According to HSE06, NaCu2VS4 in P-42m (on the lattice of NaCu2VSe4) has a calculated Eg^dir of 2.199 eV.

At the MACE-MPA-0 (machine-learned potential) level, TiSi in Cmmm (+1.5% [001] uniaxial strain, lateral dimensions fixed) shows a total energy per atom referenced to zero strain of 2.494 meV atom⁻¹ and a uniaxial tensile stress (negative in compression) of 3.628 GPa.

In the lab, GaAs (F-43m) shows a formation enthalpy of -0.368 eV/atom (298 K). At the MACE-MPA-0 (machine-learned potential) level, SC16 GaAs shows an enthalpy of formation of -0.22 eV atom⁻¹.

At the HSE06 level, PdCs2S2 in Cmc21 ((100) in-plane biaxial strain of -2.4%) shows a mean atomic volume of 29.1 Å³/atom.